First-principles data

ωB97X-D3(BJ) predicts that gaseous S2F10⁻ (doublet, anion of: disulfur decafluoride) has a length of the shortest S-F bond of 1.596 Å, a longest S–F bond length of 1.657 Å and a S–S distance of 2.682 Å.